Computed values

With GGA-PBEsol, we obtain for Rh(111) under 1.5% of biaxial tension a d-band centre of top-layer Rh relative to the Fermi level of -1.77 eV.